{"compound": "intermetallic CoPt2Ni8", "space_group": "C2/m", "system": "biaxially strained by +1% in the (010) plane, cell otherwise fixed", "method": "EAM (force field)", "E(ε) − E(0) [meV/atom]": 2.772, "average in-plane stress (σ_xx + σ_yy)/2 (tensile > 0) [GPa]": 3.825}
{"compound": "intermetallic PuAl3", "space_group": "Pm-3m", "system": "+4.5% isotropic strain within the (001) plane", "method": "HSE03", "remark": "doubtful: the result may have an error that comes from the set-up or the analysis", "maximum local spin moment [Bohr magnetons]": 4.765}
{"compound": "intermetallic Ti4Co2CuIn4", "space_group": "P2/m", "method": "DFT-r2SCAN", "ρ_calc [g cm⁻³]": 7.351, "mean NN distance [angstrom]": 2.554, "unit-cell parameter a [angstrom]": 7.113, "unit cell dimension b [angstrom]": 3.075, "unit cell dimension c [angstrom]": 8.614, "β (conventional cell) [deg]": 94.08}
{"compound": "Mg4TeSeS10", "space_group": "P-1", "system": "at 3 GPa", "method": "SCAN", "theoretical bandgap [eV]": 0.00}